Calculated properties

r2SCAN ΔSCF predicts that the Pt–Na complex (Pt_Si–Na_i) in silicon-I (charge +1, atom: Na with 9 Si at 2.50 to 2.79 Å and 1 Pt at 2.68 Å, part of the defect) (remark: such values missed their lab check, which had only other elements; the ground state's spin is unsure; one k-point can split like atoms by about 0.3 eV) has a Na 1s binding energy minus that of interstitial sodium in charge state +1 of -0.36 eV, a Na 1s initial-state CLS vs. Na_i (q = +1) of -0.30 eV and a final-state relaxation contribution to the Na 1s BE shift (reference: Na interstitial at charge +1) of -0.06 eV.
PBEsol ΔSCF on r2SCAN geometries gives In on Zn's site next to Na on Zn's site in wurtzite ZnO in P63mc (charge 0, atom: Na with 4 O at 2.15 to 2.21 Å, part of the defect) (remark: such values missed their lab check, which had only other elements) a Na 1s core-level shift with respect to Na_Zn in the -1 charge state of 0.41 eV.